At the r2SCAN level, a substitutional silicon impurity at the carbon site (site 2 of 2) in Zr5C4N (space group C2/m) (1 in 12) shows an electronic density of states near the Fermi level (within about 0.4 eV) of 0.183 states/eV per atom.
At the r2SCAN level, a (100) slab of Au-In-Sn compound Au3In5Sn (space group Imm2) (9.2 Å film) shows a specific surface energy of 0.64 J/m2.
According to HSE12s, the La-Rh-Au compound La2Rh2Au (space group P4/mbm) has an electronic density of states near the Fermi level (within about 0.4 eV) of 0.497 states/eV per atom.
At the vdW-DF-cx level, a (101) slab of Ca-Ni-Cu compound CaNi2Cu4 (space group I4/mmm) (11.3 Å film) shows a calculated electronic band gap of 0.00 eV.
According to r2SCAN, Pt2Ni2Cu3Ru (space group I4mm) (remark: doubtful) has a highest Gamma-point phonon wavenumber of the calculated cell of 249.1 1/cm and a formation energy referenced to the P4mm phases of PtNiCu2 and PtNiRu2 of 109.4 meV/atom.
According to PBEsol, a thin (010)-oriented layer of In-Bi compound InBi (about 8 Å thick (on the ordered crystal's own axes), with Al for the outermost In) has a vacuum work function of 4.14 eV.
According to r2SCAN, the (11-20) surface of Al3BN2P2 (space group P3m1) (6.6 Å film) has a valence band maximum below the vacuum level of 5.35 eV.
At the r2SCAN+D3(BJ) level, a substitutional bromine impurity at the selenium site (site 3 of 5) in HfZr2SSe5 (space group P3m1) (1 in 20) shows a substitutional energy of 0.00 eV.
At the HSE06 level, a substitutional iron impurity at the nickel site in titanium nickel silicide (Ti3Ni2Si4) (space group C2/m) (1 in 8) shows an electronic density of states near the Fermi level (within about 0.4 eV) of 0.358 states/eV per atom.
According to BEEF-vdW, a (100) slab of cobalt niobium germanide (CoNbGe2) (space group P4/nmm) (12.9 Å film) has an electronic density of states near the Fermi level (within about 0.2 eV) of 0.607 states/eV per atom.
According to r2SCAN, a (110) slab of yttrium copper oxide (Y2CuO4) (space group Cmce) (4.9 Å film) has an electronic density of states near the Fermi level (within about 0.2 eV) of 0.586 states/eV per atom.
According to LDA, a substitutional germanium impurity at the tin site (site 2 of 2) in titanium tin selenide (Ti2Sn3Se10) (space group P-1) (1 in 6) (remark: doubtful: it includes the strain energy of another functional's geometry) has a substitutional energy of 0.41 eV.
At the HSE06 level, ordered Mg1.875Cd0.125Rh (space group Imm2) shows an electronic density of states near the Fermi level (within about 0.4 eV) of 0.280 states/eV per atom.
At the r2SCAN level, the (11-20) surface of Cd5S2Se3 (space group R3m) (6.3 Å film) shows a valence band maximum below the vacuum level of 5.96 eV.
At the HSE12s level, a neutral vacancy on the aluminum sublattice in B8 AlP (72-atom cell) shows an electronic density of states near the Fermi level (within about 0.4 eV) of 0.211 states/eV per atom.
At the PBEsol level, a (110) slab of francium selenide (Fr2Se) (space group Fm-3m) (11.9 Å film) shows a valence band maximum below the vacuum level of 3.09 eV.